Computed values

DFT-PBEsol gives LuZnAsO (space group R-3m) a second-order elastic constant C13 of 57.48 GPa, a second-order elastic constant C33 of 190.0 GPa, a second-order elastic constant C44 of 51.04 GPa, a Hill-averaged Poisson ratio of 0.273, a longitudinal sound speed in the polycrystalline material of 4.576 km s⁻¹ and an aggregate shear-wave velocity VS of 2.556 km s⁻¹.

DFT (LDA) predicts that RbSnAs (space group P3m1) has a second-order elastic constant C13 of 19.93 GPa, a second-order elastic constant C33 of 45.92 GPa, a second-order elastic constant C44 of 18.42 GPa, a Hill-averaged Poisson ratio of 0.271, a longitudinal sound speed in the polycrystalline material of 3.362 km s⁻¹ and an aggregate shear-wave velocity VS of 1.886 km s⁻¹.

DFT-HSE06 gives Rh2CdIn (space group P4/mmm) a second-order elastic constant C13 of 127.0 GPa, a second-order elastic constant C33 of 215.3 GPa, a second-order elastic constant C44 of 96.22 GPa, a Hill-averaged Poisson ratio of 0.303, a longitudinal sound speed in the polycrystalline material of 4.806 km s⁻¹ and an aggregate shear-wave velocity VS of 2.554 km s⁻¹.

r²SCAN+rVV10 gives ZnSbP (space group P3m1) a second-order elastic constant C13 of 54.42 GPa, a second-order elastic constant C33 of 110.4 GPa, a second-order elastic constant C44 of 31.32 GPa and a Hill-averaged Poisson ratio of 0.302.

DFT-PBEsol predicts that ScIn3S6 (space group R3) has a second-order elastic constant C13 of 58.36 GPa, a second-order elastic constant C33 of 113.3 GPa, a second-order elastic constant C44 of 24.23 GPa, a Hill-averaged Poisson ratio of 0.353, a longitudinal sound speed in the polycrystalline material of 5.143 km s⁻¹ and an aggregate shear-wave velocity VS of 2.449 km s⁻¹.

DFT-PBEsol predicts that Sr2Li2MgO2Se2 (space group I4/mmm) has a second-order elastic constant C13 of 28.25 GPa, a second-order elastic constant C33 of 80.82 GPa, a second-order elastic constant C44 of 43.54 GPa, a Hill-averaged Poisson ratio of 0.194, a longitudinal sound speed in the polycrystalline material of 5.332 km s⁻¹ and an aggregate shear-wave velocity VS of 3.287 km s⁻¹.

DFT-r2SCAN predicts that Ba2CaRuO6 (space group I4/m) (remark: not the ground state; doubtful) has a second-order elastic constant C13 of 78.63 GPa, a second-order elastic constant C33 of 209.6 GPa, a second-order elastic constant C44 of 49.07 GPa, a largest single-site spin moment (m_max) of 1.202 Bohr magnetons, a Hill-averaged Poisson ratio of 0.297 and a longitudinal sound speed in the polycrystalline material of 5.832 km s⁻¹.

DFT-PBEsol predicts that BaZnGe (space group P-6m2) has a second-order elastic constant C13 of 20.54 GPa, a second-order elastic constant C33 of 77.46 GPa, a second-order elastic constant C44 of 27.36 GPa, an isotropically averaged Drude plasma energy of 1.524 eV, an unscreened plasma energy in the basal plane of 1.729 eV and a c-axis Drude plasma frequency of 0.992 eV.

DFT-PBEsol gives RbKCdTe2 (space group I-4m2) a second-order elastic constant C13 of 8.46 GPa, a second-order elastic constant C33 of 25.18 GPa, a second-order elastic constant C44 of 1.77 GPa, a Hill-averaged Poisson ratio of 0.364, a longitudinal sound speed in the polycrystalline material of 2.244 km s⁻¹ and an aggregate shear-wave velocity VS of 1.038 km s⁻¹.

DFT-HSE06 predicts that TiSiC2 (space group R3m) has a second-order elastic constant C13 of 102.7 GPa, a second-order elastic constant C33 of 412.2 GPa, a second-order elastic constant C44 of 34.36 GPa and a Hill-averaged Poisson ratio of 0.328.

rVV10 gives PtVTe3S (space group P3m1) a second-order elastic constant C13 of 29.91 GPa, a second-order elastic constant C33 of 45.63 GPa, a second-order elastic constant C44 of 15.97 GPa, a largest single-site spin moment (m_max) of 1.677 Bohr magnetons and a Hill-averaged Poisson ratio of 0.323.

DFT-PBEsol predicts that Sc2SeTe (space group R3m) has a second-order elastic constant C13 of 60.15 GPa, a second-order elastic constant C33 of 146.4 GPa, a second-order elastic constant C44 of 55.63 GPa, an isotropically averaged Drude plasma energy of 2.665 eV, an unscreened plasma energy in the basal plane of 2.898 eV and a c-axis Drude plasma frequency of 2.124 eV.

DFT-HSE06 gives TiRh2Pd (space group P4/mmm) a second-order elastic constant C13 of 183.2 GPa, a second-order elastic constant C33 of 365.9 GPa, a second-order elastic constant C44 of 162.3 GPa, a Hill-averaged Poisson ratio of 0.272, a longitudinal sound speed in the polycrystalline material of 6.241 km s⁻¹ and an aggregate shear-wave velocity VS of 3.493 km s⁻¹.

DFT-PBEsol predicts that Zn3STe2 (space group P63mc) has a second-order elastic constant C13 of 32.57 GPa, a second-order elastic constant C33 of 112.1 GPa, a second-order elastic constant C44 of 20.91 GPa, a Hill-averaged Poisson ratio of 0.304, a longitudinal sound speed in the polycrystalline material of 4.080 km s⁻¹ and an aggregate shear-wave velocity VS of 2.164 km s⁻¹.

DFT-HSE06 gives Ba2SrIn (space group P4/mmm) a second-order elastic constant C13 of 9.55 GPa, a second-order elastic constant C33 of 17.87 GPa, a second-order elastic constant C44 of 11.35 GPa, a Hill-averaged Poisson ratio of 0.210, a longitudinal sound speed in the polycrystalline material of 2.624 km s⁻¹ and an aggregate shear-wave velocity VS of 1.589 km s⁻¹.

PBEsol+U predicts that HfZrCo2As2 (space group P-4m2) has a second-order elastic constant C13 of 106.2 GPa, a second-order elastic constant C33 of 311.8 GPa, a second-order elastic constant C44 of 86.44 GPa, a Hill-averaged Poisson ratio of 0.275, a longitudinal sound speed in the polycrystalline material of 5.593 km s⁻¹ and an aggregate shear-wave velocity VS of 3.118 km s⁻¹.